Computed values

crystal; system; method; remark; transition level above valence band of monoclinic HfO2 (0/-1) [eV]
an O vacancy with added H near the interface of monoclinic HfO2(001) on amorphous SiO2; 0.6 Å into the amorphous SiO2 from interface 1; r²SCAN; "one site in one model; a metastable level in HSE06; its rebonding leaves an atom further out short of a bond; the same calculation in HSE06 missed its lab check"; 3.75